{"compound": "HfZrTaSe6", "space_group": "Cm, monoclinic", "method": "r2SCAN+D3(BJ)", "calculated density [g/cc]": 7.081, "avg. NN distance rNN [Å]": 2.625, "a-axis length [Å]": 13.97, "b-axis lattice constant [Å]": 3.659, "cell length c [Å]": 8.882, "conventional-cell β [deg]": 107.2}